DFT results

We ran HSE06 on triclinic Bi4Mg2O15PbTi3 (P1) and found that its calculated band gap is 3.5 eV.
We ran HSE06 on Re2SeS3 (P-1) and found that its calculated band gap is 1.4 eV.
When LuBeCrO4 (Pnma) is calculated with HSE06, the calculated band gap is 4.8 eV.
We ran r²SCAN on cubic N7Sc8 (Fm-3m) and found that its calculated band gap is 0.0 eV.